Computed values

PbSn2ZnSe4 (P2/m) / PET-OMat-S (machine-learned potential) / incompressibility 50 GPa
C10H12As2 (P-1) / rVV10 (remark: doubtful: two programs disagree under rVV10) / hole effective mass m_h* harmonically averaged over directions 3.735 m0
CuNiO2 (C2/m), spin spiral with a rotation angle of 120° / DFT (PBEsol) / mean nearest-neighbour distance 1.974 Å
Pb3ZnSe2Te2 (R-3m) / SevenNet-0 (machine-learned potential) / minimum optical phonon frequency ω_min at the Γ point (imaginary modes negative) -33.66 cm⁻¹
NiTa2Cl12 (P-1) / hybrid DFT (HSE06) (remark: doubtful) / electron effective mass m* 2.43 m0
Lu3C2 (P-3m1) / r²SCAN+SOC / E_f -0.6 eV/atom
LaScOS2 (P4/nmm) / DFT (r2SCAN) / calculated direct gap E_g,dir 0.465 eV
LiBGeS4 (I-4) / hybrid DFT (HSE06) / electron effective mass m* 1.26 m0
L10 TiIr, +1.6% [110] uniaxial strain, lateral dimensions fixed / hybrid DFT (HSE06) / calculated VBM–CBM gap 0.0 eV [experimental value: unstrained TiIr (phase not stated): band gap = 0 eV (a metal, no gap)]
In2CS (P-4m2) / hybrid DFT (HSE06) / calculated VBM–CBM gap 1.2 eV
Sr2ZrSnO6 (Pmm2) / GW (G₀W₀@PBEsol) / calculated direct gap E_g,dir 5.536 eV
TiNb6 (I4/mmm) / SevenNet-l3i5 (machine-learned potential) / elastic stiffness c11 211.0 GPa / elastic stiffness c12 144.5 GPa / elastic stiffness c13 141.2 GPa / elastic stiffness c33 212.5 GPa / elastic stiffness c44 -2.41 GPa
Ir2CoAl3 (P4/mmm) / r²SCAN+SOC / net magnetic moment μ 0.1 μB per atom
In2Ga3As5 (Imm2), +1% biaxial strain in the (001) plane / WC / volume 26 Å^3/atom
L12 Pd3Sn (Pm-3m), -3% biaxial strain in the (001) plane, other dimensions held / LAK / E_strain 30.05 meV atom⁻¹ / average in-plane normal stress (+ tensile, − compressive) -9.936 GPa
Sc4RuCo (I422), at a pressure of 2 GPa / DFT (r2SCAN) / DOS within ~0.2 eV of E_F 0.915 states/eV per atom